Computed values

Q: What does LAK on r2SCAN geometries give for an O atom (bonded to 2 In and 1 Ga; 3.25 Å from the defect) at an O vacancy holding one H (charge +1; as H on metal; the missing O was bonded to 2 In and 1 Zn; nearest metals Zn at 1.8 Å, In at 2.1 Å, In at 2.1 Å, Ga at 3.3 Å and Zn at 3.5 Å) in amorphous InGaZnO₄ cooled from the melt at 3 K/ps (remark: such values missed their lab check; a learned potential made the glass)?
A: The ¹⁷O C_Q is 5.18 MHz.

Q: What does LAK on r2SCAN geometries give for an O atom (bonded to 1 In, 1 Ga and 2 Zn; 2.59 Å from the defect) at an O vacancy holding one H (charge -1; as H on metal; the missing O was bonded to 1 In, 1 Ga and 1 Zn; nearest metals In at 1.7 Å, In at 2.0 Å, In at 2.3 Å, Zn at 2.3 Å and Zn at 3.7 Å) in amorphous In-Ga-Zn oxide (In:Ga:Zn = 5:1:6) (remark: such values missed their lab check; a learned potential made the glass; the structure isn't a minimum in HSE06; metals trap two of the electrons, and in HSE06 such forms are almost never as stable as charge +1; the sign means little, as η is near 1)?
A: The ¹⁷O C_Q is 2.54 MHz.

Q: What does HSE06 on r2SCAN geometries give for an O atom (bonded to 2 In and 2 Ga; to 1 In and 2 Ga without the defect; 3.11 Å from the defect) at an O vacancy (charge +2; the missing O was bonded to 1 In and 3 Ga; nearest metals In at 2.0 Å, Ga at 2.3 Å, Ga at 2.5 Å, Ga at 2.6 Å and Ga at 2.9 Å) in a-In-Ga-O (cation ratio In:Ga = 1:1) (remark: such values missed their lab check; a learned potential made the glass)?
A: The ¹⁷O C_Q is -1.33 MHz.

Task: estimate the HSE06 on r2SCAN geometries result for an O atom (bonded to 3 In and 1 Zn; 2.98 Å from the defect) at interstitial H (charge -1; as H on metal; nearest metals In at 1.8 Å, Zn at 2.0 Å, In at 2.8 Å, In at 2.9 Å and Ga at 2.9 Å) in amorphous indium gallium zinc oxide with an atomic ratio of In:Ga:Zn = 2:1:1 (remark: such values missed their lab check; a learned potential made the glass; usually not the lowest form at this charge).
Answer: ¹⁷O C_Q 2.73 MHz

Task: estimate the LAK on r2SCAN geometries result for an O atom (bonded to 1 In, 1 Ga and 2 Zn at 1.83 to 2.17 Å) in amorphous In-Ga-Zn oxide (In:Ga:Zn = 4:1:1) (defect-free, quenched sample 2) (remark: such values missed their lab check; a learned potential made the glass).
Answer: ¹⁷O C_Q -2.40 MHz

Task: estimate the HSE06 on r2SCAN geometries result for an O atom (bonded to 1 In, 2 Ga and 1 Zn; to 1 In and 2 Ga without the defect; 3.83 Å from the defect) at an O vacancy (charge +2; the missing O was bonded to 1 In, 1 Ga and 1 Zn; nearest metals In at 2.4 Å, Zn at 2.4 Å, Ga at 3.2 Å, Ga at 3.3 Å and In at 3.4 Å) in amorphous indium gallium zinc oxide with an atomic ratio of In:Ga:Zn = 1:3:2 (remark: such values missed their lab check; a learned potential made the glass; includes a lasting rearrangement of the glass).
Answer: ¹⁷O C_Q -3.94 MHz

Task: estimate the HSE06 on r2SCAN geometries result for an O atom (bonded to 3 In; 3.74 Å from the defect) at interstitial H (charge -1; as a hydroxyl; nearest metals Ga at 2.5 Å, Ga at 2.5 Å, In at 2.5 Å, In at 2.6 Å and In at 2.7 Å) in amorphous In-Ga oxide (In:Ga = 3:1) (remark: such values missed their lab check; a learned potential made the glass; metals trap two of the electrons, and in HSE06 such forms are almost never as stable as charge +1).
Answer: ¹⁷O C_Q -3.59 MHz

Q: What does LAK on r2SCAN geometries give for an O atom (bonded to 2 In and 2 Ga at 1.97 to 2.27 Å) in amorphous indium gallium zinc oxide with an atomic ratio of In:Ga:Zn = 10:1:1 (defect-free, melt-quenched sample 3) (remark: such values missed their lab check; a learned potential made the glass)?
A: The ¹⁷O C_Q is 1.70 MHz.